Simulation summary

We ran TASK on monoclinic BaAuBiSe<sub>3</sub>(0 0 1) surface (#11) (film thickness 9.1 Å) and found that its computed band gap is 1.92 eV.